Calculated properties

formula; symmetry; system; method; remark; result
a Si dangling bond (backed by two C and one N) near the interface of nitrided SiO2 on 4H-SiC(11-20); -; 0.6 Å into the 4H-SiC from interface 2, total charge 0, reaction: Si• + HF → Si-F + H; r2SCAN+rVV10; "one path at one site in one model; not checked against measurements"; "Ea,fwd 0.73 eV; reverse barrier 1.64 eV; reaction energy -0.92 eV"
slab model of the orthorhombic Pbcn HfO2 (001) surface (free-standing, 6 cation layers); -; planes indexed using lattice constants 4.9, 5.7, 5.2 Å, after adsorption of 2 H2O on each face of the 28 Å² cell; r2SCAN on r2SCAN+rVV10 geometries; "not checked against measurements; sensitive to the arrangement of H"; absolute difference in E_vac between the top and bottom surfaces 0.00 eV
the reaction Mo(acac)2* + O* → Mo(acac)* + CH3C(O)2CHC(CH3)O* on Mo(321); -; acac: acetylacetonate; RPBE//rev-vdW-DF2; "a much lower path may exist; only an estimate, as no saddle converged"; ETS − EIS, with the reactants adsorbed separately as the initial state 2.04 eV
transition state in the aqueous cleavage of the In-O bond of In(OH)2(H2O)-OSi(OH)3 (a cluster model of a silicate of In) by water; -; "3 further explicit waters, in pure water, hydrolysis; at this point: In-O breaks"; B3LYP-D4/C-PCM; -; "distance between the central In and the leaving O 2.914 angstrom; modulus of the imaginary frequency ωi 73 cm^-1"
bare InP(110) surface; -; O atom (bonded to P and 2 In of the surface) of reacted O3 (split into 3 × O (on In and P)), surface coverage 0.68 nm⁻²; r2SCAN on r2SCAN+rVV10 geometries; other products may be lower; "ground-state Bader charge of O -1.48 e; final-state partial charge on O from Bader analysis, including the charge of the core hole -0.90 e; Bader electrons gained by the adsorbate upon core-hole creation (overestimates the charge transfer) 0.39"
aqueous-phase [MoO2(C2H2O3)(OH)(H2O)]−; -; "distorted octahedral, singlet, ligand bound by 1 alcohol O and 1 carboxyl O; ligand, in any protonation state: glycolate"; ωB97M-V/SMD//B3LYP-D4 with no outer waters; -; "Wiberg bond order from Mo to the ligand's alcohol O 0.72; Wiberg bond order of the Mo–O(carboxyl) bond 0.31; Wiberg bond index for Mo–O(oxido) 1.66; Wiberg index W_Mo–OH 0.73; Mo–O(water) Wiberg bond order 0.12"
gas-phase reaction ZrBr3 → ZrBr2 + Br; -; -; rev-vdW-DF2//PBE0-D3(BJ); "not checked against measurements; a ground state's spin is unsure"; molar enthalpy of reaction at 298 K 448.9 kJ mol⁻¹
gas-phase reaction AlEt2Cl → AlHEtCl + C2H4; -; -; r2SCAN-D4//PBE0-D3(BJ); "the same calculation in ωB97M-V missed its lab check; the saddle lies below the separated products"; one-step activation enthalpy at 298 K 120.9 kJ mol⁻¹
rutile-type TiO2 with 2 Ga and 1 Mo substituted on the Ti sublattice per 8-formula-unit cell; -; lowest-energy ordering found, stress-free Imm2 structure; DFT (LDA); not checked against measurements; computed bandgap energy 1.59 eV
sinoite (disilicon dinitride oxide); -; F_O–N_O center, charge 0, Cs symmetry, local vibrational mode: the highest of 2, an asymmetric Si-N-Si stretch; RPBE at r2SCAN's lattice; its lab check passed, but had no case like this; vibrational frequency in the harmonic approximation 1275 cm^-1
SiO2(101)-supported Cu_3 (α-cristobalite phase, 2.4 –OSiMe3 and 2.4 –OH per nm² of surface); -; lowest total energy among the structures sampled, no cluster-surface reaction; rev-vdW-DF2; "the same calculation in r2SCAN+rVV10 missed its lab check; may include a change of the surface itself; an atom lies within the surface"; "E_form per atom (vs. bulk metal) 1.97 eV; Eb = (E_slab + n E_atom − E_cluster/slab)/n 1.63 eV"
the reactant complex of the gas-phase ligand exchange Ti(N(CH3)2)4 + Al(CH3)3 → Ti(N(CH3)2)3(CH3) + Al(N(CH3)2)(CH3)2; -; singlet; ωB97X-D3(BJ); -; "Al–N distance (bond formed in the reaction) 2.02 angstrom; Mayer bond order for the aluminum–nitrogen bond established in the course of the reaction 0.43"
LuPb3; Pm-3m; r2SCAN structure; LAK; -; "areal ballistic conductance for transport normal to the (001) plane 0.766 ×10¹⁵ S/m²; areal ballistic conductance for transport normal to the (110) plane 0.747 ×10¹⁵ S/m²; areal ballistic conductance for transport normal to the (111) plane 0.745 ×10¹⁵ S/m²"
amorphous In-Zn oxide (In:Zn = 1:5); -; "O atom (bonded to 1 In and 3 Zn; 3.46 Å from the defect) at interstitial H (charge -1; as a hydroxyl; nearest metals Zn at 2.4 Å, Zn at 2.5 Å, Zn at 2.5 Å, Zn at 2.6 Å and Zn at 2.7 Å)"; HSE06 on r2SCAN geometries; "such values missed their lab check; a learned potential made the glass; metals trap two of the electrons, and in HSE06 such forms are almost never as stable as charge +1; includes a lasting rearrangement of the glass"; NQCC C_Q for ¹⁷O -1.93 MHz
reaction Rh(CH3C(O)CHC(CH2)O)(acac)2* → Rh(acac)2* + CH3C(O)CHC(CH2)O* on Rh(211); -; acac: acetylacetonate; r2SCAN+rVV10//rev-vdW-DF2; "the same calculation in rev-vdW-DF2 missed its lab check; the slab's lower magnetic state isn't used"; forward activation barrier from the adsorbed reactant 1.09 eV
free-standing (111) slab of polar orthorhombic (Pca21) Hf0.5Zr0.5O2 with 5 cation layers; -; alternating hafnium and zirconium planes, polar direction c, 1 by 2 cell of area 91 Å² in which the positive face gains 1 OH⁻ and the negative face gains 1 H⁺; r2SCAN+rVV10; not checked against measurements; "⟨d_bond⟩ in cation layer 1 from the P+ face 2.129 angstrom; ⟨d_bond⟩ in cation layer 2 from the P+ face 2.135 angstrom; ⟨d_bond⟩ in cation layer 3 from the P+ face 2.137 angstrom; ⟨d_bond⟩ in cation layer 4 from the P+ face 2.137 angstrom; ⟨d_bond⟩ in cation layer 5 from the P+ face 2.118 angstrom"